CS14 (R-3m), at 6 GPa | HSE06+D3 | computed band-gap energy: 3.2 eV
Al2GaN4Sc (P-42m), uniaxially strained by -4.5% along [001] | WC | computed band-gap energy: 2.9 eV
FeNiRe (P3m1) | HSE (remark: not the ground state) | computed band-gap energy: 0.0 eV
Ga2GdIr6Y3 (R3m) | HSE | computed band-gap energy: 0.0 eV
AsCa3I2MgP (Pm) | HISS+SOC | computed band-gap energy: 2.3 eV
GaAlSb2 (P3m1) | HSE | computed band-gap energy: 0.8 eV
As2SSc3 (P-3m1), +3.6% (0001) biaxial strain, out-of-plane dimension fixed | HSE | computed band-gap energy: 0.0 eV
antifluorite Li2Te (Fm-3m) | r2SCAN+D3(BJ) | computed band-gap energy: 2.9 eV
ε-Ag3Sn (Pmmn), +1.5% uniaxial strain along [010], other dimensions held | HISS | computed band-gap energy: 0.0 eV; vs lab value: unstrained Ag3Sn (Pmmn): band gap 0 eV (a metal, no gap)
Al3As5B2 (R3m), +2.4% (10-10) biaxial strain, out-of-plane dimension fixed | LAK | computed band-gap energy: 0.9 eV
ScSiTe3 (P-31m) | GW (G₀W₀@r2SCAN) | computed band-gap energy: 1.6 eV
RuIr (P-6m2) | OFR2 | computed band-gap energy: 0.0 eV